DFT results

Cu (copper) in Fm-3m, ordered alloy with sulfur at a site fraction x = 1/16 on the copper sublattice, neutral Im-3m Cu15S cell, [110] uniaxial tensile loading, all other stresses relaxed to zero
functional: RPBE
true stress at 1% elongation: 0.89 GPa
true stress at 2.5% elongation: 2.01 GPa
true stress at 5% elongation: 3.13 GPa
true stress at 6.2% elongation: 3.43 GPa
true stress at 7.5% elongation: 3.58 GPa
true stress at 8.8% elongation: 3.54 GPa

W (tungsten) in Im-3m, ordered alloy with zinc at a site fraction x = 1/16 on the tungsten sublattice, W15Zn (Pm-3m), neutral cell, [100] uniaxial tension with lateral and shear stresses relaxed
functional: RPBE
true stress at 15% elongation: 21.8 GPa
true stress at 17.5% elongation: 19.9 GPa

Al3Sc (scandium trialuminide) in Pm-3m, L12 phase, under P = 4 GPa, tensile loading along [111], remaining stress components relaxed, stress and strain referred to the hydrostatically compressed state
functional: DFT (r2SCAN)
remark: past the first instability in r2SCAN
true stress at 17.5% elongation: 20.1 GPa
true stress at 20% elongation: 20.4 GPa
true stress at 22.5% elongation: 20.3 GPa
true stress at 25% elongation: 20.3 GPa
true stress at 27.5% elongation: 20.2 GPa
true stress at 30% elongation: 20.1 GPa

Mo (molybdenum) in Im-3m, ordered alloy with nickel at a site fraction x = 1/16 on the molybdenum sublattice, Mo15Ni (Pm-3m), neutral cell, [100] uniaxial tension with lateral and shear stresses relaxed
functional: DFT (PBEsol)
true stress at 12.5% elongation: 23.7 GPa
true stress at 15% elongation: 20.5 GPa

Sb2Te3 in R-3m, tetradymite structure, in tension along [0001], other stresses relaxed
functional: rev-vdW-DF2
true stress at 1% elongation: 0.26 GPa
true stress at 2.5% elongation: 0.59 GPa
true stress at 5% elongation: 0.96 GPa
true stress at 7.5% elongation: 1.16 GPa
true stress at 8.8% elongation: 1.23 GPa
true stress at 9.4% elongation: 1.24 GPa

HfC (hafnium carbide) in Fm-3m, [100] tensile deformation with full transverse and shear relaxation
functional: DFT (r2SCAN)
remark: past the first instability in r2SCAN
true stress at 25% elongation: 33.5 GPa

RuSi (ruthenium monosilicide) in Pm-3m, [111] tensile test at a constant confining pressure of 4 GPa, other stresses relaxed, stress and strain measured from the hydrostatically compressed state
functional: DFT (PBEsol)
remark: past the first instability in r2SCAN
true stress at 10% elongation: 18.3 GPa
true stress at 12.5% elongation: 20.6 GPa
true stress at 15% elongation: 22.1 GPa
true stress at 17.5% elongation: 23.0 GPa
true stress at 20% elongation: 23.5 GPa
true stress at 22.5% elongation: 23.7 GPa

Si (silicon) in P6_3/mmc, hexagonal-diamond structure, in tension along [10-10], other stresses relaxed
functional: RPBE
true stress at 1% elongation: 1.62 GPa
true stress at 2.5% elongation: 3.97 GPa
true stress at 5% elongation: 7.67 GPa
true stress at 7.5% elongation: 11.0 GPa
true stress at 10% elongation: 13.7 GPa
true stress at 12.5% elongation: 15.9 GPa